First-principles data

With r²SCAN, we obtain for Cr₄Al(210) (I4/m, No. 87) a surface energy of 2.58 J/m².
With r²SCAN, we obtain for RhPb₂ (I4/mcm, No. 140) a bulk modulus of 92 GPa.
With r²SCAN, we obtain for NiOsSb₄ (P2/m, No. 10) a formation energy of -0.09 eV per atom.
With r2SCAN+U ΔSCF, scaled to measurement, we obtain for SrMgP2O7 (P21/c) an estimated energy of Ce³⁺'s lowest 4f-5d absorption of 4.32 eV.